## BaGdZn3GaO7 (P6_3mc), (10-10) surface plane, outermost layer half a layer of O, subsurface BaGdZn, from the bulk band edges
r2SCAN results
ionisation energy: 5.4 eV